DFT results

At the optB88-vdW level, GaFeMg [I4mm] (remark: not the ground state) shows a N(E) within ~0.2 eV of EF of 0.820 states/eV per atom, an average vF of 1.575 10⁵ m/s, a spin polarization around the Fermi energy of -47.82 % and a max. atomic spin moment ms of 0.653 μB.
According to MN15-L, Ir₆TaZr [P4/mmm] has a N(E) within ~0.2 eV of EF of 0.423 states/eV per atom.
According to rev-vdW-DF2, Nb₂CSe₂ [R-3m] has a N(E) within ~0.2 eV of EF of 0.220 states/eV per atom.
At the MS-B86bl level, NiHfZrSi₃ [Amm2] shows a N(E) within ~0.2 eV of EF of 0.554 states/eV per atom.
According to DFT-HSE06, PtFrF₆ [R-3m] (ε_biax = +2% in the (0001) plane, all other strains zero) has a N(E) within ~0.2 eV of EF of 0.667 states/eV per atom, an E_strained − E_unstrained of -0.495 meV per atom and a half-trace of the in-plane stress tensor (compression negative) of 0.151 GPa.
At the DFT-PBEsol level, La₄O [Pm-3m] (-2.4% (110) biaxial strain) shows a N(E) within ~0.2 eV of EF of 1.033 states/eV per atom, an E_strained − E_unstrained of 11.44 meV per atom and a half-trace of the in-plane stress tensor (compression negative) of -2.930 GPa.
According to DFT-HSE06, ZnLi3 [Pm-3m] (on the lattice of ZnAg3) has a N(E) within ~0.2 eV of EF of 0.358 states/eV per atom and an average vF of 8.933 10⁵ m/s.
According to DFT-r2SCAN, Ga₂InAu [P4/mmm] has a N(E) within ~0.2 eV of EF of 0.379 states/eV per atom, an unscreened plasma energy averaged over polarisation directions of 8.816 eV, an ab-plane unscreened plasma frequency of 9.028 eV, a Drude plasma energy ħω_p along the c axis of 8.376 eV, a direction-averaged resistivity scaling figure of merit (ρ0λ) of 8.563 10⁻¹⁶ Ω m² and a resistivity–mean free path product in the basal plane of 8.419 10⁻¹⁶ Ω m².
According to DFT-PBEsol, rock-salt scandium nitride [Fm-3m] (+3% (110) biaxial strain) has a N(E) within ~0.2 eV of EF of 0.027 states/eV per atom, an E_strained − E_unstrained of 29.04 meV per atom and a half-trace of the in-plane stress tensor (compression negative) of 13.30 GPa.
According to r2SCAN+SOC, W7Ru [C2/m] has a N(E) within ~0.2 eV of EF of 0.682 states/eV per atom.
At the DFT (LDA) level, Pb₂GeSn [P3m1] (-2.4% (0001) biaxial strain) shows a N(E) within ~0.2 eV of EF of 0.202 states/eV per atom, an E_strained − E_unstrained of 11.36 meV per atom and a half-trace of the in-plane stress tensor (compression negative) of -2.451 GPa.
According to HISS, Mo₄V₃Ta [Pmmm] has a N(E) within ~0.2 eV of EF of 0.596 states/eV per atom.